Q: What does r²SCAN+rVV10 give for an As3≡Ga• dangling bond near the Al<sub>2</sub>O<sub>3</sub>/In<sub>0.5</sub>Ga<sub>0.5</sub>As(110) interface (1.2 Å into the In0.5Ga0.5As from interface 1, the upper (110) face of In0.5Ga0.5As against Al2O3, total charge 0, reaction: Ga-H + H2O → Ga-OH + H2) (remark: one path at one site in one model; the products have a lower arrangement; not checked against measurements)?
A: The product-state energy referenced to the isolated neutral passivated defect and gaseous H<sub>2</sub>O is -0.82 eV.